DFT results

r²SCAN predicts that grain-boundary Cl in fcc Ir, S11 (113)[1-10] symmetric tilt boundary (0.86 nm² per solute atom) (remark: not checked against measurements) has an E(solute at its most stable site on either fracture surface) − E(solute on a substitutional site in bulk Ir) of -6.97 eV.

r²SCAN predicts that Cl at the Ir(111)/TiN(111) coincidence interface with Ti-terminated TiN (1 solute per 1.02 nm², 16:13 surface unit cell match, twist angle 13.9°, TiN strain 0.8% and 0.8%) (remark: not checked against measurements; an idealized interface, with no sites tried inside the TiN; the conductor would break within itself first) has an E$_{seg}$,FS (solute, bulk Ir substitutional site to TiN fracture surface, negative if bound) of -8.39 eV.